DFT results

PBE0-D3(BJ)//ωB97X-D3(BJ) gives the gas-phase dissociative ionization e⁻ + TaF5(py) → TaF4(py) + F⁺ + 2 e⁻ (py: pyridine) (remark: not checked against measurements) a thermochemical reaction threshold ΔE(0 K) of 23.58 eV. B2GP-PLYP-D3(BJ)//ωB97X-D3(BJ) predicts that the gas-phase dissociative electron attachment e⁻ + SiCl3(NEtMe) → SiCl2(NEtMe)⁻ + Cl (remark: not checked against measurements) has a thermochemical reaction threshold ΔE(0 K) of 2.46 eV. CCSD(T)//ωB97X-D3(BJ) predicts that electron-impact dissociative attachment of ZrI$_4$ gas forming ZrI$_3$ and I⁻ (remark: not checked against measurements) has a thermochemical reaction threshold ΔE(0 K) of 0.43 eV. CCSD(T)//ωB97X-D3(BJ) predicts that electron-impact dissociative attachment of SnClBr gas forming SnBr and Cl⁻ (remark: not checked against measurements) has a thermochemical reaction threshold ΔE(0 K) of 0.33 eV. r2SCAN-D4//ωB97X-D3(BJ) gives dissociative electron attachment to gas-phase Zn(GeH$_3$)Cl producing ZnCl⁻ and GeH$_3$ (remark: not checked against measurements) a thermochemical reaction threshold ΔE(0 K) of 0.83 eV. ωB97M-V//ωB97X-D3(BJ) gives the gas-phase dissociative electron attachment e⁻ + RhO3 → RhO2 + O⁻ (remark: not checked against measurements; the double hybrid and the other functionals disagree; spin-contaminated) a thermochemical reaction threshold ΔE(0 K) of 1.38 eV. r2SCAN-D4//ωB97X-D3(BJ) predicts that dissociative electron attachment to gas-phase MoCl$_2$(OH) forming OH⁻ and MoCl$_2$ (remark: not checked against measurements) has a thermochemical reaction threshold ΔE(0 K) of 2.66 eV. ωB97M-V//ωB97X-D3(BJ) predicts that electron-impact dissociative attachment of SiH$_3$(NiPr$_2$) gas forming SiH$_2$(NiPr$_2$) and H⁻ (remark: not checked against measurements) has a thermochemical reaction threshold ΔE(0 K) of 3.03 eV. PBE0-D3(BJ)//ωB97X-D3(BJ) gives dissociative electron attachment to gas-phase CH$_3$CF$_3$ forming CH$_3$⁻ and CF$_3$ (parent molecule: 1,1,1-trifluoroethane) (remark: not checked against measurements) a thermochemical reaction threshold ΔE(0 K) of 4.29 eV. CCSD(T)//ωB97X-D3(BJ) gives the gas-phase electron-impact dissociative ionization GeCl$_3$(NH$_2$) + e⁻ → Cl⁺ + GeCl$_2$(NH$_2$) + 2e⁻ (remark: not checked against measurements) a thermochemical reaction threshold ΔE(0 K) of 16.81 eV. B2GP-PLYP-D3(BJ)//ωB97X-D3(BJ) gives the gas-phase dissociative electron attachment e⁻ + Mo(iPr)F5 → MoF5⁻ + iPr (remark: not checked against measurements) a thermochemical reaction threshold ΔE(0 K) of -2.11 eV. PBE0-D3(BJ)//ωB97X-D3(BJ) predicts that SnO⁺ formation from gas-phase SnOCl (e⁻ + SnOCl → SnO⁺ + Cl + 2e⁻) (remark: not checked against measurements) has a thermochemical reaction threshold ΔE(0 K) of 11.52 eV.